r2SCAN+rVV10 gives BiBrCl$_{2}$ in Cm, no. 8 a ΔV$_{vac}$ across the monolayer of 0.18 eV, a layer height h from lowest to highest nucleus of 3.24 Å, a bulk interlayer spacing of 6.15 Å and a closest atomic contact between neighboring layers of 3.72 Å.
r2SCAN+rVV10 predicts that Ta2VSe2S4 in Cm has a ΔV$_{vac}$ across the monolayer of 0.18 eV, a layer height h from lowest to highest nucleus of 3.23 Å, a layer strain upon isolation from the bulk of 0.0 %, a bulk interlayer spacing of 6.28 Å and a closest atomic contact between neighboring layers of 3.61 Å.
r2SCAN+rVV10 predicts that BiInS2 in P3m1 has a ΔV$_{vac}$ across the monolayer of 3.14 eV, a layer height h from lowest to highest nucleus of 5.40 Å, a layer strain upon isolation from the bulk of 1.1 %, a bulk interlayer spacing of 8.29 Å and a closest atomic contact between neighboring layers of 3.50 Å.
r2SCAN+rVV10 gives Sb$_{3}$SI$_{4}$Cl$_{3}$ in P3m1, no. 156 a ΔV$_{vac}$ across the monolayer of 0.28 eV, a layer height h from lowest to highest nucleus of 3.84 Å, a layer strain upon isolation from the bulk of -0.4 %, a bulk interlayer spacing of 6.68 Å and a closest atomic contact between neighboring layers of 3.92 Å.